Calculated properties

Crystal  Case  Theory  Remark  Result
amorphous Ga2O3  Ga atom (with a share of the trapped electrons; neighbours O at 1.99, 2.02, 2.13 and 2.26 Å; nearest metal Ga at 2.45 Å; 1.45 Å from the defect) at an O vacancy (charge 0; the missing O was bonded to 3 Ga; nearest metals Ga at 1.4 Å, Ga at 1.5 Å, Ga at 2.3 Å, Ga at 3.2 Å and Ga at 3.6 Å)  LAK ΔSCF on r2SCAN geometries  not checked against measurements; a learned potential made the glass  Ga 2p binding energy relative to the average for gallium in the defect-free film -0.57 eV
GaN  boron-for-gallium substitution adjacent to a phosphorus-for-nitrogen substitution (B_Ga–P_N), charge 0, atom: Ga with 3 N at 1.93 to 1.94 Å and 1 P at 2.23 Å, 2.2 Å from the defect  r2SCAN ΔSCF  such values missed their lab check, which had only other elements  Ga 2p XPS chemical shift relative to the defect-free host -0.18 eV; initial-state contribution to the Ga 2p core-level shift relative to the perfect crystal 0.04 eV; final-state term of the Ga 2p CLS (referenced to the defect-free bulk) -0.22 eV
amorphous oxide with a metal composition of In:Ga:Zn = 1:3:6  metal with a share of the trapped electrons at an O vacancy (charge 0)  HSE06 ΔSCF on r2SCAN geometries  not checked against measurements; a learned potential made the glass; some sites may ionize in a larger cell; some sites include a lasting rearrangement of the glass  ΔE_B(Ga 2p) relative to the Ga average in the defect-free film (mean of 19 sites where the atom is Ga) -0.29 eV; minimum Ga 2p core-level binding-energy shift over 19 Ga sites (relative to the Ga mean in the defect-free film) -0.98 eV; XPS binding-energy shift of Ga 2p from the gallium average in the defect-free film (highest value among 19 sites where the probed atom is Ga) 0.78 eV; Ga 2p binding energy shift scatter (1σ, 19 sites where the selected atom is Ga) 0.39 eV
low-density amorphous InGaZnO4 (5.24 g/cm³)  Ga atom (neighbours O at 1.81, 1.82, 1.84 and 1.86 Å; nearest metal In at 3.10 Å), pristine, quenched model 8  r2SCAN ΔSCF  not checked against measurements; a learned potential made the glass  Ga 2p binding energy relative to the average for gallium in the defect-free film -0.16 eV
amorphous oxide with a metal composition of In:Ga:Zn = 1:3:2  Ga atom (neighbours O at 1.83, 1.89 and 1.92 Å; H at 1.60 Å; nearest metal Zn at 2.81 Å; 1.6 Å from the defect) at an O vacancy holding two H (charge 0; as two H on metals; the missing O was bonded to 1 Ga and 3 Zn; nearest metals Ga at 1.8 Å, Zn at 2.0 Å, Zn at 2.2 Å, Zn at 2.2 Å and Ga at 3.0 Å)  r2SCAN ΔSCF  not checked against measurements; a learned potential made the glass  Ga 2p binding energy relative to the average for gallium in the defect-free film 0.28 eV
amorphous gallium zinc oxide with an atomic Ga:Zn ratio of 1:1  Ga atom (with a share of the trapped electrons; neighbours O at 1.88, 1.90 and 1.94 Å; nearest metal Ga at 2.41 Å; 4.46 Å from the defect) at interstitial H (charge -1; as a hydroxyl; nearest metals Ga at 2.4 Å, Ga at 2.5 Å, Zn at 2.5 Å, Ga at 2.7 Å and Ga at 2.9 Å)  HSE06 ΔSCF on r2SCAN geometries  not checked against measurements; a learned potential made the glass; metals trap two of the electrons, and in HSE06 such forms are almost never as stable as charge +1; includes a lasting rearrangement of the glass; without the cell's charged background, about 0.2 eV higher per unit of positive charge  Ga 2p binding energy relative to the average for gallium in the defect-free film -0.15 eV
amorphous indium gallium oxide with an atomic In:Ga ratio of 3:1  nearest metal to an H on metal at an O vacancy holding one H (charge +1)  r2SCAN ΔSCF  not checked against measurements; a learned potential made the glass; without the cell's charged background, about 0.2 eV higher per unit of positive charge  ΔE_B(Ga 2p) relative to the Ga average in the defect-free film (mean of 7 sites where the atom is Ga) 0.24 eV; minimum Ga 2p core-level binding-energy shift over 7 Ga sites (relative to the Ga mean in the defect-free film) -0.10 eV; XPS binding-energy shift of Ga 2p from the gallium average in the defect-free film (highest value among 7 sites where the probed atom is Ga) 0.48 eV
a-HfO2/a-InGa3Zn2O8 stack  Ga atom (bonded to 3 O at 1.82 to 1.87 Å and 1 N at 1.97 Å; bonded to the added N; 6.7 Å into the amorphous InGa3Zn2O8 from the interface) at an O vacancy with added N (charge +1; 6.7 Å into the amorphous InGa3Zn2O8 from the interface) in a stack  r2SCAN ΔSCF on HSE06 geometries  atoms' shifts narrowly missed their lab check; one small model of the interface; includes a wider rearrangement of the stack  Ga 2p XPS peak shift toward higher binding energy from the average position inside the amorphous InGa3Zn2O8 before the defect is introduced 0.12 eV
amorphous oxide with a metal composition of In:Ga:Zn = 2:3:1  Ga atom (neighbours O at 1.84, 1.90 and 1.91 Å; H at 1.53 Å; nearest metal Ga at 2.87 Å; 1.53 Å from the defect) at an O vacancy holding one H (charge -1; as H on metal; the missing O was bonded to 1 In, 2 Ga and 1 Zn; nearest metals Zn at 1.5 Å, Ga at 1.8 Å, Ga at 2.1 Å, Zn at 2.6 Å and In at 3.6 Å)  r2SCAN ΔSCF  not checked against measurements; a learned potential made the glass; metals trap two of the electrons, and in HSE06 such forms are almost never as stable as charge +1; without the cell's charged background, about 0.2 eV higher per unit of positive charge  Ga 2p binding energy relative to the average for gallium in the defect-free film -0.02 eV
amorphous oxide with a metal composition of In:Ga:Zn = 2:1:1  Ga atom (neighbours O at 1.82, 1.85 and 1.88 Å; H at 1.69 Å; nearest metal In at 2.98 Å; 1.69 Å from the defect) at an O vacancy holding one H (charge -1; as H on metal; the missing O was bonded to 1 In and 2 Ga; nearest metals Ga at 1.8 Å, In at 2.1 Å, Ga at 2.7 Å, In at 3.2 Å and Zn at 3.3 Å)  HSE06 ΔSCF on r2SCAN geometries  not checked against measurements; a learned potential made the glass; it may ionize in a larger cell; metals trap two of the electrons, and in HSE06 such forms are almost never as stable as charge +1; includes a lasting rearrangement of the glass; without the cell's charged background, about 0.2 eV higher per unit of positive charge  Ga 2p binding energy relative to the average for gallium in the defect-free film 0.31 eV
amorphous In-Ga oxide (In:Ga = 1:1)  Ga atom (neighbours O at 1.84, 1.88, 1.91 and 1.93 Å; nearest metal Ga at 2.95 Å; 2.35 Å from the defect) at an O vacancy (charge +2; the missing O was bonded to 1 In and 2 Ga; nearest metals Ga at 2.3 Å, Ga at 2.3 Å, Ga at 2.6 Å, Ga at 2.8 Å and In at 3.1 Å)  LAK ΔSCF on r2SCAN geometries  not checked against measurements; a learned potential made the glass; without the cell's charged background, about 0.2 eV higher per unit of positive charge  Ga 2p binding energy relative to the average for gallium in the defect-free film 0.57 eV
amorphous indium gallium oxide with an atomic In:Ga ratio of 1:5  Ga atom (neighbours O at 1.85, 1.86, 1.88 and 1.90 Å; nearest metal Ga at 2.77 Å; 3.15 Å from the defect) at an O vacancy (charge +2; the missing O was bonded to 3 Ga; nearest metals Ga at 2.1 Å, Ga at 2.6 Å, Ga at 2.7 Å, Ga at 3.1 Å and Ga at 3.4 Å)  HSE06 ΔSCF on r2SCAN geometries  not checked against measurements; a learned potential made the glass; includes a lasting rearrangement of the glass; without the cell's charged background, about 0.2 eV higher per unit of positive charge  Ga 2p binding energy relative to the average for gallium in the defect-free film 0.59 eV
amorphous oxide with a metal composition of In:Ga:Zn = 4:2:3  Ga atom (neighbours O at 1.89, 1.91, 1.93, 1.98 and 2.08 Å; nearest metal Zn at 2.85 Å; 3.33 Å from the defect) at interstitial H (charge +1; as a hydroxyl; nearest metals Ga at 2.4 Å, Zn at 2.5 Å, In at 2.5 Å, Zn at 2.7 Å and In at 2.7 Å)  r2SCAN ΔSCF  not checked against measurements; a learned potential made the glass; without the cell's charged background, about 0.2 eV higher per unit of positive charge  Ga 2p binding energy relative to the average for gallium in the defect-free film 0.46 eV